DFT results

According to DFT (PBEsol), Co₅PdHfGe₄ (Amm2) has a formation energy of -0.39 eV/atom.

At the N12 level, Ba₈Zn₃HgAs₂P₆ (P1) (remark: doubtful: it includes the strain energy of another functional's geometry) shows a formation energy of -0.76 eV/atom.

According to DFT (LDA), In₃GaSe₃S (Pmc2₁) (remark: doubtful: it includes the strain energy of another functional's geometry) has a formation energy of -0.50 eV/atom.

According to DFT (PBEsol), MgBeHg₈S₄Se₆ (C2) (remark: doubtful: it relaxed to a cell whose proportions differ from the given one's by over 8%) has a formation energy of -0.33 eV/atom.